Computed values

WC run on Cd₂AsPSe₆, V_{Cd}⁰ defect (site 2 of 2) in a sheet, 30 atoms/cell (remark: doubtful) finished: work function = 5.90 eV
PET-MAD-S 1.6 (machine-learned potential) run on chalcopyrite copper aluminum selenide [I4̄2d, no. 122], Si_{Al} defect, sublattice concentration 1/8 finished: substitution energy = 2.22 eV
PBE+D3(BJ) run on Nb₂Br₇Cl [Cm, no. 8] finished: density = 4.577 g/cm³, mean distance to the nearest neighbour = 2.521 Å, lattice constant a = 12.32 Å, lattice constant b = 7.074 Å, lattice constant c = 8.680 Å, β of the conventional cell = 131.6 °
LDA run on CsCl-type AgCd, V_{Cd}⁰ defect, 32 atoms/cell finished: density of states within about 0.4 eV of the Fermi level = 0.289 states/eV per atom
PBEsol run on TiRuO4 [P-421m], neutral O vacancy (next to 1 Ru and 2 Ti), 24-atom cell finished: density of states within about 0.4 eV of the Fermi level = 0.428 states/eV per atom
PBEsol run on Ni₃Sn [Pmmn, no. 59], (100) facet, thickness t = 4.2 Å finished: density of states within about 0.2 eV of the Fermi level = 1.463 states/eV per atom
PBEsol run on normal spinel dizinc stannate, V_{Sn}⁰ defect, vs. pure elements, 28 atoms/cell finished: defect formation energy = 8.79 eV
r2SCAN+D3(BJ) run on Hf₂ZrSTe₄Se [Cm, no. 8] finished: density of states within about 0.4 eV of the Fermi level = 0.172 states/eV per atom, energy of mixing from Hf2ZrSSe5 and Hf2ZrSTe5 in the Cm structure = 3.408 meV/atom
r2SCAN+D3(BJ) run on V₂MoO₈, two-dimensional crystal finished: energy of formation = -2.20 eV per atom
mBJ run on Rb₂KB₂Ta₃O₁₂ [Amm2, no. 38] (remark: doubtful) finished: hole mass (harmonic mean over directions) = 3.572 m_e
r²SCAN run on Ir7Pt [Cmmm], Pd substituting for Pt, 1 in 4 finished: density of states within about 0.4 eV of the Fermi level = 0.993 states/eV per atom
r²SCAN run on WRuO₄ [Cmmm, no. 65], (100) facet, thickness t = 6.8 Å finished: density of states within about 0.2 eV of the Fermi level = 0.635 states/eV per atom